Relaxed structures from a DFT study of Cd on Zn's site at the perfect basal screw dislocation in ZnO (P63mc)

They can include metastable forms and reference structures, such as a clean host or a free molecule. Learned potentials proposed many of the starting structures, and made any amorphous part.

The defect in the dipole's cell (CdO288Zn287, charge +2), relaxed in r2SCAN:
576
Lattice="16.8602 -15.5683 1.6174 16.7856 15.5684 -1.618 0 0 12.941" pbc="T T T"
O 23.57 7.484 -0.689
Zn 10.484 8.084 -0.65
O 12.349 7.471 -0.466
Zn 21.714 8.107 -0.48
O 21.715 10.087 -0.467
Zn 12.354 10.679 -0.481
O 21.718 4.886 -0.376
Zn 12.359 5.495 -0.395
O 17.965 7.484 -0.382
Zn 16.097 8.099 -0.379
O 16.098 10.075 -0.386
Zn 17.968 10.698 -0.38
O 16.104 4.882 -0.298
Zn 17.971 5.509 -0.291
O 17.962 12.674 -0.302
Zn 16.092 13.289 -0.297
O 12.336 2.277 -0.182
Zn 21.711 2.913 -0.196
O 17.957 2.287 -0.117
Zn 16.093 2.91 -0.119
O 16.137 -0.303 0.136
Zn 18.005 0.321 0.136
O 21.751 -0.311 0.202
Zn 12.382 0.316 0.196
O 3.933 2.286 0.207
Zn 30.13 2.907 0.153
O 18.001 -2.895 0.312
Zn 16.131 -2.275 0.3
Zn 23.599 0.323 0.307
O 26.464 2.208 0.281
O 12.389 -2.902 0.38
Zn 21.745 -2.282 0.409
O 10.537 -0.303 0.412
Zn 7.712 2.862 0.461
O 23.614 -2.878 0.623
Zn 10.529 -2.269 0.578
O 7.712 4.841 0.59
Zn 26.392 5.51 0.582
O 10.53 -5.487 0.667
Zn 23.619 -4.86 0.661
O 27.349 -5.504 0.947
Zn 24.516 8.083 0.94
Zn 6.795 -4.86 0.967
O 6.788 -2.878 1.009
Zn 27.353 -2.285 1.041
O 24.54 4.999 1.036
Zn 9.547 5.472 1.007
O 9.543 7.453 0.967
O 20.771 7.488 1.137
O 13.293 10.067 1.138
O 29.212 -2.916 1.233
Zn 4.926 -2.273 1.224
O 27.363 -0.327 1.215
O 13.3 4.875 1.223
Zn 20.778 5.513 1.239
O 15.158 7.478 1.238
Zn 13.291 8.091 1.152
Zn 18.904 8.104 1.235
O 18.905 10.081 1.238
Zn 15.16 10.691 1.232
Zn 20.773 10.704 1.15
Zn 6.78 0.349 1.291
O 9.486 2.245 1.254
O 18.91 4.888 1.326
Zn 15.166 5.502 1.318
O 15.155 12.665 1.319
Zn 18.9 13.296 1.317
O 4.936 -0.298 1.433
Zn 29.208 0.301 1.415
O 20.764 2.288 1.437
Cd 24.599 2.823 1.366
Zn 13.285 2.907 1.437
O 32.959 -0.307 1.484
Zn 1.18 0.321 1.493
O 15.149 2.286 1.497
Zn 18.9 2.915 1.495
O 15.207 -13.287 1.732
Zn 18.935 -12.654 1.748
O 13.332 -0.306 1.817
O 18.949 -0.3 1.757
Zn 15.194 0.318 1.751
Zn 20.819 0.335 1.818
O 29.22 2.26 1.785
Zn 4.877 2.914 1.827
O 18.947 -10.68 1.914
Zn 15.207 -10.064 1.912
O 15.195 -2.897 1.919
Zn 18.94 -2.272 1.928
Zn 27.391 2.898 1.93
O 13.343 -10.694 1.997
Zn 20.812 -10.059 2.002
O 15.2 -8.09 1.995
Zn 18.941 -7.47 2.005
O 18.943 -5.494 2.003
Zn 15.199 -4.872 2.002
O 20.802 -2.91 2.022
Zn 13.326 -2.276 1.995
O 24.587 -0.25 2.015
Zn 9.548 0.331 2.02
O 20.811 -8.084 2.105
Zn 13.331 -7.469 2.077
O 13.334 -5.494 2.095
Zn 20.811 -4.885 2.09
O 6.708 2.251 2.052
O 9.573 -2.89 2.2
Zn 24.558 -2.234 2.234
O 27.338 4.853 2.199
Zn 6.761 5.473 2.211
O 9.595 -8.08 2.256
Zn 24.55 -7.482 2.3
O 24.554 -5.5 2.279
Zn 9.585 -4.87 2.286
O 7.733 -5.495 2.582
Zn 26.406 -4.869 2.564
Zn 7.742 -2.252 2.633
O 10.504 4.855 2.625
O 23.564 7.497 2.569
Zn 10.483 8.085 2.583
O 26.386 -2.891 2.654
Zn 23.565 5.524 2.67
O 3.982 -2.887 2.839
Zn 26.366 0.334 2.825
Zn 12.359 5.495 2.84
O 12.348 7.471 2.769
Zn 21.705 8.114 2.758
O 16.098 10.076 2.849
O 21.713 10.091 2.769
Zn 12.349 10.687 2.754
Zn 30.147 -2.286 2.855
O 7.791 -0.277 2.866
Zn 10.482 2.893 2.873
O 16.102 4.882 2.936
O 21.707 4.894 2.867
Zn 17.97 5.509 2.941
O 17.965 7.484 2.852
Zn 16.097 8.099 2.856
Zn 17.967 10.699 2.856
O 17.962 12.675 2.933
Zn 16.092 13.29 2.938
O 30.155 -0.317 3.033
O 2.124 -0.3 3.108
Zn 3.989 0.333 3.059
Zn 32.016 0.313 3.103
O 23.404 2.183 3.072
O 12.336 2.277 3.052
O 17.956 2.289 3.114
Zn 16.09 2.91 3.113
Zn 21.621 2.93 3.1
O 18.001 -13.281 3.365
Zn 16.136 -12.66 3.354
O 16.136 -0.303 3.371
Zn 12.383 0.316 3.431
Zn 18.005 0.322 3.371
O 3.934 2.285 3.442
Zn 30.133 2.911 3.41
O 16.142 -10.688 3.53
Zn 18.007 -10.063 3.532
O 18.001 -2.897 3.545
Zn 16.131 -2.275 3.535
O 21.719 -0.338 3.45
O 26.274 2.273 3.515
O 21.752 -10.68 3.619
Zn 12.407 -10.063 3.616
O 18.004 -8.088 3.623
Zn 16.135 -7.467 3.612
O 16.138 -5.492 3.621
Zn 18.005 -4.872 3.619
O 12.389 -2.903 3.615
Zn 21.732 -2.301 3.646
O 10.538 -0.303 3.647
Zn 23.568 0.293 3.641
O 12.392 -8.091 3.695
Zn 21.756 -7.474 3.723
O 21.757 -5.494 3.713
Zn 12.392 -4.877 3.711
Zn 7.712 2.863 3.695
Zn 10.53 -2.268 3.812
O 7.713 4.842 3.825
Zn 26.365 5.472 3.817
O 23.612 -8.113 3.918
Zn 10.526 -7.469 3.883
O 10.53 -5.491 3.909
Zn 23.617 -4.86 3.894
O 23.608 -2.878 3.857
O 27.347 -5.503 4.178
Zn 6.795 -4.861 4.199
O 6.788 -2.878 4.244
Zn 9.548 5.473 4.242
O 9.543 7.454 4.201
Zn 24.519 8.104 4.183
Zn 27.345 -2.261 4.274
O 24.534 4.839 4.272
O 27.347 -0.292 4.437
O 20.767 7.492 4.377
Zn 13.29 8.093 4.386
O 13.292 10.069 4.369
Zn 20.773 10.702 4.39
O 29.2 -2.906 4.468
Zn 4.926 -2.274 4.46
Zn 6.781 0.35 4.525
O 9.486 2.245 4.489
Zn 24.511 2.869 4.524
O 13.3 4.875 4.458
Zn 20.766 5.52 4.487
O 15.157 7.479 4.473
Zn 18.9 8.107 4.473
O 18.904 10.083 4.473
Zn 15.158 10.693 4.466
Zn 29.2 0.316 4.646
O 18.9 4.892 4.563
Zn 15.165 5.503 4.553
O 15.152 12.668 4.552
Zn 18.901 13.295 4.552
O 4.937 -0.299 4.669
O 32.96 -0.306 4.719
Zn 1.181 0.32 4.728
O 15.149 2.286 4.731
O 20.704 2.275 4.716
Zn 13.284 2.907 4.671
Zn 18.859 2.921 4.75
O 15.205 -13.288 4.975
Zn 18.935 -12.654 4.984
O 18.929 -0.309 4.999
Zn 15.194 0.317 4.986
O 29.149 2.278 5.007
Zn 15.207 -10.063 5.148
O 13.331 -0.306 5.053
Zn 20.793 0.324 5.06
Zn 4.878 2.914 5.062
O 13.343 -10.692 5.235
O 18.946 -10.681 5.15
Zn 20.812 -10.06 5.237
O 15.2 -8.089 5.231
Zn 18.941 -7.469 5.24
O 18.942 -5.493 5.239
Zn 15.198 -4.874 5.237
O 15.194 -2.899 5.154
Zn 13.325 -2.277 5.231
Zn 18.934 -2.279 5.166
Zn 27.293 2.9 5.155
O 20.81 -8.085 5.34
Zn 13.331 -7.471 5.313
O 13.333 -5.496 5.33
Zn 20.811 -4.884 5.331
O 20.799 -2.908 5.272
O 24.604 -0.295 5.274
Zn 9.548 0.331 5.254
O 6.709 2.252 5.287
O 9.574 -2.885 5.435
O 27.325 4.857 5.436
Zn 6.761 5.472 5.446
O 9.579 -8.115 5.491
Zn 24.551 -7.481 5.535
O 24.554 -5.498 5.513
Zn 9.587 -4.861 5.523
Zn 24.56 -2.265 5.479
O 7.734 -5.485 5.821
Zn 26.41 -4.872 5.798
O 23.573 7.462 5.793
Zn 10.484 8.084 5.818
O 26.398 -2.896 5.887
Zn 7.741 -2.25 5.868
O 10.504 4.855 5.86
Zn 23.58 5.484 5.89
O 12.349 7.471 6.003
Zn 21.718 8.103 5.994
O 21.718 10.082 6.004
Zn 12.352 10.686 5.988
O 3.983 -2.889 6.076
Zn 30.144 -2.279 6.087
O 7.791 -0.276 6.101
Zn 26.364 0.336 6.072
O 23.511 2.241 6.139
Zn 10.481 2.893 6.107
O 21.713 4.886 6.097
Zn 12.359 5.495 6.074
O 17.963 7.486 6.09
Zn 16.095 8.101 6.091
O 16.097 10.077 6.083
Zn 17.966 10.699 6.092
O 16.098 4.884 6.173
Zn 17.965 5.512 6.182
O 17.962 12.675 6.168
Zn 16.093 13.292 6.17
O 2.126 -0.3 6.342
O 30.151 -0.308 6.259
Zn 3.99 0.333 6.293
Zn 32.014 0.317 6.335
O 12.336 2.277 6.287
Zn 21.682 2.914 6.305
O 17.936 2.286 6.368
Zn 16.077 2.913 6.356
O 18.001 -13.282 6.601
Zn 16.138 -12.657 6.593
O 16.128 -0.305 6.609
Zn 17.995 0.32 6.613
Zn 30.104 2.91 6.623
O 21.749 -0.311 6.682
Zn 12.382 0.317 6.666
O 3.935 2.286 6.677
O 16.143 -10.686 6.766
Zn 12.394 -10.068 6.849
Zn 18.008 -10.061 6.768
Zn 16.135 -7.468 6.848
O 17.997 -2.898 6.786
Zn 16.128 -2.277 6.772
O 26.303 2.258 6.785
O 21.753 -10.681 6.854
O 12.388 -8.094 6.928
O 18.005 -8.086 6.859
O 16.137 -5.492 6.856
O 21.756 -5.498 6.95
Zn 12.389 -4.88 6.946
Zn 18.004 -4.873 6.856
O 12.387 -2.906 6.85
Zn 21.744 -2.281 6.883
O 10.538 -0.301 6.883
Zn 23.592 0.343 6.851
Zn 7.712 2.863 6.931
Zn 21.755 -7.477 6.958
Zn 10.53 -2.266 7.049
Zn 10.521 -7.48 7.11
O 10.527 -5.5 7.14
Zn 23.617 -4.869 7.133
O 23.607 -2.89 7.1
O 7.713 4.842 7.06
Zn 26.372 5.478 7.059
O 23.613 -8.114 7.153
O 27.349 -5.505 7.413
Zn 6.793 -4.854 7.438
O 9.544 7.451 7.437
Zn 24.516 8.093 7.411
O 6.788 -2.874 7.481
Zn 27.35 -2.268 7.51
O 24.542 4.849 7.506
Zn 9.548 5.47 7.477
O 20.771 7.486 7.609
Zn 13.29 8.091 7.621
O 13.294 10.067 7.603
Zn 20.775 10.699 7.623
O 29.207 -2.908 7.702
Zn 4.925 -2.271 7.696
O 27.36 -0.302 7.671
O 9.486 2.246 7.725
Zn 24.544 2.874 7.685
O 13.298 4.876 7.693
Zn 20.774 5.512 7.716
O 15.157 7.479 7.709
Zn 18.906 8.105 7.707
O 18.906 10.082 7.708
Zn 15.16 10.692 7.702
Zn 6.78 0.35 7.761
O 18.906 4.889 7.796
Zn 15.163 5.504 7.79
O 15.158 12.667 7.787
Zn 18.901 13.295 7.787
O 4.936 -0.297 7.905
O 32.961 -0.304 7.947
Zn 29.206 0.316 7.883
O 20.741 2.282 7.924
Zn 13.278 2.908 7.909
Zn 1.182 0.321 7.962
O 15.141 2.285 7.973
Zn 18.887 2.917 7.976
O 15.185 -13.283 8.202
Zn 18.938 -12.653 8.218
O 18.943 -0.305 8.232
Zn 15.189 0.317 8.224
O 29.165 2.276 8.245
O 13.328 -0.308 8.289
Zn 20.807 0.332 8.292
Zn 4.878 2.914 8.298
O 18.948 -10.68 8.384
Zn 15.201 -10.064 8.381
O 15.192 -2.899 8.391
Zn 18.938 -2.276 8.4
Zn 27.313 2.903 8.402
O 13.337 -10.692 8.466
Zn 20.813 -10.061 8.473
O 15.198 -8.089 8.465
Zn 13.328 -7.471 8.545
Zn 18.943 -7.467 8.476
O 18.945 -5.491 8.475
Zn 15.197 -4.874 8.472
O 20.804 -2.899 8.504
Zn 13.323 -2.278 8.466
O 24.614 -0.285 8.491
Zn 9.548 0.333 8.49
O 6.709 2.252 8.522
O 20.81 -8.086 8.576
O 13.332 -5.496 8.564
Zn 20.813 -4.876 8.565
O 9.582 -8.11 8.727
O 24.557 -5.505 8.75
O 9.573 -2.889 8.669
Zn 24.563 -2.254 8.71
O 27.332 4.861 8.676
Zn 6.761 5.472 8.682
Zn 24.551 -7.486 8.771
Zn 9.585 -4.867 8.755
Zn 26.41 -4.875 9.033
O 23.575 7.462 9.025
O 7.732 -5.494 9.052
O 26.397 -2.899 9.121
Zn 7.743 -2.248 9.104
O 10.503 4.856 9.097
Zn 23.584 5.483 9.119
Zn 10.484 8.081 9.053
O 12.349 7.47 9.239
Zn 21.718 8.099 9.228
O 21.718 10.08 9.238
Zn 12.354 10.681 9.223
O 3.982 -2.892 9.31
Zn 30.15 -2.281 9.321
O 7.791 -0.275 9.337
Zn 26.376 0.337 9.301
O 23.531 2.249 9.305
Zn 10.48 2.893 9.345
O 21.717 4.889 9.332
Zn 12.359 5.494 9.311
O 17.965 7.484 9.323
Zn 16.097 8.1 9.327
O 16.098 10.076 9.319
Zn 17.968 10.698 9.327
O 16.101 4.883 9.407
Zn 17.969 5.51 9.414
O 17.962 12.674 9.403
Zn 16.093 13.29 9.407
O 30.164 -0.312 9.489
Zn 3.988 0.334 9.529
O 12.334 2.278 9.525
Zn 21.702 2.916 9.527
O 2.124 -0.3 9.577
Zn 32.024 0.317 9.569
O 17.948 2.287 9.593
Zn 16.086 2.911 9.587
O 17.999 -13.281 9.832
Zn 16.134 -12.656 9.815
O 16.133 -0.304 9.843
Zn 18 0.322 9.844
Zn 30.129 2.916 9.849
O 21.763 -0.303 9.914
Zn 12.381 0.317 9.902
O 3.933 2.286 9.912
O 16.143 -10.685 9.996
Zn 18.008 -10.06 10.001
O 17.999 -2.896 10.019
Zn 16.129 -2.276 10.006
O 26.319 2.254 10.022
O 21.753 -10.681 10.09
Zn 12.399 -10.064 10.084
O 18.005 -8.085 10.093
Zn 16.135 -7.467 10.081
O 16.138 -5.491 10.091
Zn 18.006 -4.871 10.091
O 12.387 -2.905 10.086
Zn 21.75 -2.275 10.116
O 10.537 -0.302 10.118
Zn 23.607 0.357 10.068
O 12.389 -8.09 10.163
Zn 21.755 -7.476 10.193
O 21.757 -5.497 10.182
Zn 12.39 -4.879 10.181
Zn 7.711 2.863 10.167
Zn 10.523 -7.475 10.344
O 23.61 -2.891 10.329
Zn 10.53 -2.267 10.282
O 7.713 4.842 10.296
Zn 26.373 5.485 10.294
O 23.613 -8.114 10.39
O 10.527 -5.496 10.374
Zn 23.617 -4.87 10.365
O 27.351 -5.507 10.648
Zn 24.518 8.102 10.64
Zn 6.793 -4.856 10.669
O 6.787 -2.876 10.714
Zn 27.358 -2.276 10.739
O 24.544 4.848 10.737
Zn 9.547 5.472 10.714
O 9.544 7.454 10.673
O 20.77 7.486 10.844
O 13.294 10.065 10.841
O 29.215 -2.914 10.936
Zn 4.925 -2.272 10.93
O 27.383 -0.313 10.891
Zn 24.554 2.871 10.881
O 13.3 4.875 10.929
Zn 20.775 5.512 10.948
O 15.159 7.477 10.944
Zn 13.291 8.089 10.857
Zn 18.905 8.104 10.941
O 18.906 10.081 10.943
Zn 15.16 10.691 10.937
Zn 20.775 10.7 10.855
Zn 6.779 0.35 10.996
O 9.485 2.245 10.961
O 18.907 4.891 11.031
Zn 15.166 5.502 11.025
O 15.157 12.666 11.023
Zn 18.901 13.294 11.023
O 4.935 -0.298 11.139
Zn 29.224 0.318 11.112
O 20.744 2.285 11.139
Zn 13.284 2.907 11.144
O 32.961 -0.306 11.187
Zn 1.182 0.321 11.198
O 15.148 2.286 11.206
Zn 18.891 2.919 11.204
O 15.204 -13.284 11.433
Zn 18.934 -12.653 11.451
O 13.331 -0.306 11.523
O 18.945 -0.304 11.462
Zn 15.193 0.318 11.458
Zn 20.808 0.337 11.518
O 29.204 2.276 11.468
Zn 4.876 2.914 11.533
O 18.946 -10.68 11.619
Zn 15.209 -10.061 11.615
O 15.194 -2.898 11.626
Zn 18.94 -2.275 11.634
Zn 27.354 2.914 11.61
O 13.346 -10.687 11.698
Zn 20.811 -10.06 11.708
O 15.201 -8.087 11.7
Zn 18.942 -7.467 11.711
O 18.945 -5.49 11.71
Zn 15.199 -4.873 11.707
O 20.806 -2.9 11.733
Zn 13.325 -2.277 11.7
O 24.642 -0.301 11.703
Zn 9.547 0.33 11.726
O 20.81 -8.085 11.811
Zn 13.332 -7.469 11.779
O 13.334 -5.494 11.799
Zn 20.814 -4.877 11.797
O 6.707 2.252 11.757
O 9.573 -2.885 11.904
Zn 24.573 -2.268 11.935
O 27.341 4.872 11.906
Zn 6.761 5.472 11.917
O 9.583 -8.103 11.962
Zn 24.551 -7.483 12.007
O 24.556 -5.501 11.986
Zn 9.587 -4.862 11.989
O 7.734 -5.486 12.285
Zn 26.413 -4.88 12.268
Zn 7.741 -2.25 12.339
O 10.504 4.856 12.331
Zn 23.58 5.501 12.339
O 26.406 -2.904 12.354
O 3.982 -2.891 12.544
Zn 26.413 0.321 12.519
O 23.516 2.207 12.465
Zn 30.148 -2.285 12.559
O 7.79 -0.276 12.572
Zn 10.481 2.893 12.579
O 30.158 -0.314 12.732
O 2.124 -0.301 12.814
Zn 3.988 0.334 12.765
Zn 32.02 0.314 12.808
O 18.002 -13.281 13.068
Zn 16.137 -12.658 13.054
O 16.143 -10.686 13.234
Zn 18.008 -10.061 13.237
O 21.752 -10.68 13.325
Zn 12.409 -10.061 13.318
O 18.005 -8.086 13.328
Zn 16.135 -7.466 13.318
O 16.138 -5.491 13.327
Zn 18.006 -4.87 13.326
O 12.395 -8.087 13.398
Zn 21.756 -7.475 13.427
O 21.76 -5.495 13.415
Zn 12.393 -4.876 13.416
O 23.613 -8.114 13.624
Zn 10.53 -7.466 13.575
